Crystal	Space group	Case	Theory	Remark	Result	measured
Cl₅INa₆	Cmmm, #65	neutral Na vacancy (V(Na)) (site 1 of 4), 24-atom cell	hybrid DFT (HSE06)	-	calculated widest DOS gap near the Fermi level EF 5.197 eV; calculated electronic gap between occupied and empty levels 0.000 eV; total magnetic moment per cell 1 Bohr magnetons; maximum site-projected spin moment 0.246 Bohr magnetons	-
AlInO₃	R32, #155	N-on-O substitution (N(O)) (next to 2 Al and 2 In), 1 in 24	hybrid DFT (HSE06)	doubtful	calculated widest DOS gap near the Fermi level EF 2.360 eV	-
AsLiMg	F4̄3m, #216	-	vdW-DF2	-	calculated widest DOS gap near the Fermi level EF 1.900 eV; calculated electronic gap between occupied and empty levels 1.900 eV	-
O₂Si	P6₃22, #182	neutral Si vacancy (V(Si)), 36-atom cell	HSE06@PBE	-	calculated widest DOS gap near the Fermi level EF 4.369 eV; calculated electronic gap between occupied and empty levels 0.899 eV; total magnetic moment per cell 4 Bohr magnetons; maximum site-projected spin moment 0.556 Bohr magnetons	undoped O2Si (α-quartz, P3121): band gap = 8.9 eV
ordered Sn₀.₅Ge₀.₂₅Si₀.₂₅O₂	P2/m, #10	neutral Si on the Ge site (Si(Ge)), 48-atom cell	HSEsol	-	calculated widest DOS gap near the Fermi level EF 3.281 eV; calculated electronic gap between occupied and empty levels 3.281 eV	-
ordered Si₀.₅Ge₀.₅	Cm, #8	-	GFN1-xTB (tight binding)	-	calculated widest DOS gap near the Fermi level EF 0.376 eV; calculated electronic gap between occupied and empty levels 0.376 eV	Si0.5Ge0.5 (alloy, amorphous): optical gap = 1.43 eV (film, hydrogenated a-Si,Ge:H, about 50 at.% Ge, magnetron sputtered, Tauc plot)
Ga3PAsSb	Imm2	-	HSE06@PBE	-	calculated widest DOS gap near the Fermi level EF 0.977 eV; calculated electronic gap between occupied and empty levels 0.977 eV	-
ordered Sn₀.₂Si₀.₈C	P3m1, #156	-	revPBE+D3(BJ)	-	calculated widest DOS gap near the Fermi level EF 0.774 eV; calculated electronic gap between occupied and empty levels 0.774 eV	-
BiSbSeTe₂	-	neutral Te vacancy (V(Te)) (next to 1 Bi and 2 Sb) in a sheet, 20-atom cell	PBE0@PBE	-	calculated widest DOS gap near the Fermi level EF 1.168 eV; calculated electronic gap between occupied and empty levels 1.168 eV	-
ordered Ga₀.₅Al₀.₅Sb₀.₅As₀.₅	R3m, #160	Te-on-Sb substitution (Te(Sb)), 1 in 7	DFT (PBEsol)	-	calculated widest DOS gap near the Fermi level EF 0.488 eV; calculated electronic gap between occupied and empty levels 0.000 eV	-
MgFe2O4	I41/amd	neutral Mg-on-Fe antisite, 28-atom cell	LAK	doubtful: the moment doesn't fit the electron count, so bands are partly filled on this k-mesh	calculated widest DOS gap near the Fermi level EF 0.550 eV; calculated electronic gap between occupied and empty levels 0.000 eV	-
ordered In₀.₂Ga₀.₄Al₀.₄As	Cm, #8	-	MS2	-	calculated widest DOS gap near the Fermi level EF 0.764 eV; calculated electronic gap between occupied and empty levels 0.764 eV	-
quartz-type BeF₂	P3₁21, #152	Li-on-Be substitution (Li(Be)), 5.56% Li	r2SCANh	-	calculated widest DOS gap near the Fermi level EF 9.166 eV; calculated electronic gap between occupied and empty levels 0.493 eV; total magnetic moment per cell 1 Bohr magnetons; maximum site-projected spin moment 0.190 Bohr magnetons	-
MnTe	Cmc2₁, #36	-	HSEsol	-	calculated widest DOS gap near the Fermi level EF 2.745 eV; calculated electronic gap between occupied and empty levels 2.745 eV; maximum site-projected spin moment 4.392 Bohr magnetons	MnTe (NiAs type, P63/mmc): optical gap = 1.3 eV (approximate value), ordered moment = 5 μB (for Mn)
C₂SiTi	P3m1, #156	vanadium-on-Ti substitution (site 1 of 3), 1 in 9	TPSS	-	calculated widest DOS gap near the Fermi level EF 0.722 eV; calculated electronic gap between occupied and empty levels 0.000 eV	-
Hf₃S₄Se₂	-	freestanding sheet	hybrid DFT (HSE06)	-	calculated widest DOS gap near the Fermi level EF 1.733 eV; calculated electronic gap between occupied and empty levels 1.733 eV	-